DFT results

Calculations on Al1 Bi1 La1 O6 Sc1 in Pm with DFT (PBEsol) yield a mean electron mass of 1.00 m_e.
Calculations on Ge1 O8 Si2 Zr1 in C2/m with r2SCAN meta-GGA yield a mean electron mass of 1.10 m_e.
Calculations on Al2 N1 P1 in Pmc2_1 with DFT (PBE) yield a mean electron mass of 0.24 m_e.
With DFT (PBEsol), we obtain for ordered Hf0.5Ti0.5O2 in C2/m (-0.8% equibiaxial strain in (001)) a mean electron mass of 0.79 m_e.
Calculations on Pb8SeTe7 in C2/m (-0.8% uniaxial strain along [010]) with DFT-LDA yield a mean electron mass of 0.11 m_e.
Calculations on alpha-B in R-3m ([1-100]–[0001] shear strain: +1.2%) with DFT (PBEsol) (remark: doubtful) yield a mean electron mass of 0.73 m_e. In the lab, unstrained B (β-rhombohedral, R-3m) shows an electron mass of 4.5 m_e.
Calculations on ordered Ge0.5Si0.5O2 in P2_1 (ε_[001] = -0.8%, uniaxial) with DFT (PBEsol) yield a mean electron mass of 0.56 m_e.
Calculations on Mg2LaNbO6 in Fm-3m with optB88-vdW (remark: doubtful: the gap is so narrow that the bands may be inverted) yield a mean electron mass of 0.20 m_e.
With rev-vdW-DF2, we obtain for In2ClI in Amm2 (+0.75% uniaxial strain along [010]) a mean electron mass of 0.27 m_e.
Calculations on La1 O3 Sc1 in R-3c (using the LaLuO3 cell parameters) with DFT (PBE) (remark: doubtful) yield a mean electron mass of 1.35 m_e.
Calculations on Ca1 Cs2 O12 V4 in P4/mmm with TPSS yield a mean electron mass of 2.32 m_e.
Calculations on La1 Lu2 O6 Y1 in Pm (ε_[100] = -2%, uniaxial) with revPBE yield a mean electron mass of 0.65 m_e.
Calculations on 3C-SiC in F-43m (+1.5% equibiaxial strain in (111)) with PBE+D3 yield a mean electron mass of 0.30 m_e. In the lab, unstrained SiC (zincblende, F-43m) shows an electron mass of 0.31 m_e.
Calculations on Ba2AlTaO6 in P4/mmm with DFT (PBE) (remark: doubtful) yield a mean electron mass of 0.43 m_e.
With WC, we obtain for Ba2 O6 Sn1 Zr1 in P4/mmm a mean electron mass of 0.29 m_e.
With TASK, we obtain for zinc-blende AlP in F-43m a mean electron mass of 0.31 m_e.
With PBE+D3(BJ), we obtain for ordered GaTe0.25Se0.5S0.25 in R3m a mean electron mass of 0.11 m_e.
Calculations on clinopyroxene MgGeO3 in C2/c (pressure: 3 GPa) with TPSS yield a mean electron mass of 0.34 m_e.
With PBE+D4, we obtain for ordered Mg0.6Zn0.4O in C2/m (-0.8% equibiaxial strain in (001)) a mean electron mass of 0.28 m_e.
Calculations on MgInAlO4 in R3m (at 3 GPa) with RPBE yield a mean electron mass of 0.32 m_e.
Calculations on ScBi2SbTe6 in R3m (+2.4% biaxial strain in the (0001) plane, other dimensions held) with DFT-LDA yield a mean electron mass of 0.24 m_e.
With MS2, we obtain for Al5 C3 N1 in P6_3/mmc (+2% axial strain along [0001] at fixed cross-section) a mean electron mass of 0.35 m_e.
With r2SCAN meta-GGA, we obtain for Cd1 Te1 (ε_[110] = +2.4%, uniaxial) a mean electron mass of 0.09 m_e. Experiment gives unstrained Cd1 Te1 (zincblende, F-43m) an electron mass of 0.1 m_e (300 K).
With optB86b-vdW, we obtain for SnSiO4 in P21 a mean electron mass of 0.58 m_e.
Calculations on orthorhombic MgSiN2 in Pna2_1 (-3% (100) biaxial strain, out-of-plane dimension fixed) with DFT (PBEsol) yield a mean electron mass of 0.38 m_e.
With AM05, we obtain for SrZrO3 in P63/mmc a mean electron mass of 0.65 m_e.
With r2SCAN meta-GGA, we obtain for ordered Zr0.75Hf0.25O2 in P4/mmm (pressure: 6 GPa) a mean electron mass of 0.88 m_e.
Calculations on In1 N3 Sc1 Y1 in C2/m (pressure: 4 GPa) with WC yield a mean electron mass of 0.39 m_e.
With DFT (PBEsol), we obtain for a freestanding sheet of ordered W0.5Mo0.5STe (ε_biax = +3% in plane) a mean electron mass of 0.40 m_e.
With PBE+rVV10L, we obtain for Mg1 O2 Sn1 in P4mm (using the CdSnO2 cell parameters) (remark: doubtful) a mean electron mass of 0.40 m_e.
Calculations on Hg1 Mg1 Te3 Zn1 in P3m1 with PBE+D3 yield a mean electron mass of 0.04 m_e.
Calculations on Al1 As2 Ga2 P1 in P3m1 (+1.5% equibiaxial strain in (11-20)) with DFT (PBEsol) yield a mean electron mass of 0.06 m_e.